Simulation summary

At the MACE-MPA-0 (machine-learned potential) level, neutral interstitial Sb in BaTaSbO6 (P312) (27-atom simulation cell, with respect to the elemental phases) shows a defect formation energy of 2.3 eV.